First-principles data

According to r2SCAN+rVV10, Cs₇TaO₆ [Ibam, No. 72] has an enthalpy of formation of -1.94 eV/atom.

According to r2SCAN+U, CsK₂CeBr₆ [P2₁/c, No. 14] has an enthalpy of formation of -2.11 eV/atom.

At the r2SCAN meta-GGA level, Ni₄CuN [C2/c, No. 15] shows an enthalpy of formation of 0.04 eV/atom.

At the r2SCAN meta-GGA level, MgTiPd₂Sb₂ [I4̄2d, No. 122] shows an enthalpy of formation of -0.72 eV/atom.

At the r2SCAN meta-GGA level, ordered Ba₀.₇₅Ca₀.₂₅Ag [P4/mmm, No. 123] shows an enthalpy of formation of -0.24 eV/atom.

According to r2SCAN meta-GGA, MnGeO [Cm, No. 8] has an enthalpy of formation of -0.98 eV/atom.

According to r2SCAN+U+rVV10, Ca₅MnCl₁₂ [C2/m, No. 12] has an enthalpy of formation of -2.52 eV/atom.

According to r2SCAN meta-GGA, TiAl [Pnma, No. 62] has an enthalpy of formation of -0.42 eV/atom. When TiAl (δ) is measured, the formation enthalpy is -73.9 kJ/mol.

At the r2SCAN meta-GGA level, Sc₂ZrCo [Pnma, No. 62] shows an enthalpy of formation of -0.13 eV/atom.

At the r2SCAN meta-GGA level, RbTl₃(SeO₄)₂ [P3̄m1, No. 164] shows an enthalpy of formation of -1.06 eV/atom.

At the r2SCAN meta-GGA level, Ce2MnO2Te2 [C2/m] shows an enthalpy of formation of -2.42 eV/atom.

According to r2SCAN meta-GGA, MgRhAuZn [Pmmm, No. 47] has an enthalpy of formation of -0.51 eV/atom.